{"formula": "Hf2Ta3C5", "sg": "Immm, No. 71", "case": "neutral V_{Hf} center, 30-atom cell", "xc": "DFT-PBE", "average DOS within approximately ±0.4 eV of the Fermi level [states/eV per atom]": 0.247}
{"formula": "Mg5Se2Te3(100) surface", "sg": "C2/m, No. 12", "case": "9.2 Å film", "xc": "PBE0@PBE", "ionization energy [eV]": 6.07}
{"formula": "SnSi2Ge3(11-20) surface", "sg": "P3m1, No. 156", "case": "8.2 Å film, hydrogen-capped", "xc": "DFT (LDA)", "ionization energy [eV]": 4.40}
{"formula": "Zn2Cd3S4Te", "sg": "I-4m2, No. 119", "xc": "AM05", "remark": "doubtful: the gap is so narrow that the bands may be inverted", "reciprocal of the direction-averaged inverse hole effective mass [m_0]": 0.473}
{"formula": "VTaNbC3", "sg": "P3m1, No. 156", "case": "Hf_{Nb} center, 1 in 4", "xc": "revTPSS", "remark": "doubtful: it includes the strain energy of another functional's geometry", "substitutional energy [eV]": -0.93}
{"formula": "hexagonal rhenium diboride", "case": "P_{B} center, 6.25% P", "xc": "DFT-PBEsol", "average DOS within approximately ±0.4 eV of the Fermi level [states/eV per atom]": 0.165}
{"formula": "MgPb", "sg": "R-3m", "case": "(11-20) surface, 5.3 Å film", "xc": "DFT-PBEsol", "average DOS within approximately ±0.2 eV of the Fermi level [states/eV per atom]": 0.482}
{"formula": "wurtzite aluminum nitride(10-10) surface", "case": "10.9 Å film", "xc": "DFT-PBE", "surface energy σ [J m⁻²]": 2.12}
{"formula": "GeSiO4", "sg": "Cmmm", "xc": "HSE03", "calculated direct band gap [eV]": 4.841}
{"formula": "HfO2 (hafnia)", "sg": "Pbca, No. 61", "case": "(001)-oriented surface, 10.1 Å film", "xc": "DFT-PBEsol", "surface energy σ [J m⁻²]": 1.84}
{"formula": "Ta2Nb2C3", "sg": "R3m, No. 160", "case": "Mn_{Nb} center (3-fold site), 1 in 8", "xc": "DFT-PBEsol", "average DOS within approximately ±0.4 eV of the Fermi level [states/eV per atom]": 0.393, "spin polarization near the Fermi level [%]": 3.77, "net spin magnetization integrated over the cell [μ_B]": 2.021, "largest atomic spin magnetic moment [μ_B]": 2.068}
{"formula": "CsNaF2", "sg": "R-3m, No. 166", "xc": "DFT-PBEsol", "atomic volume [Å^3/atom]": 18.9}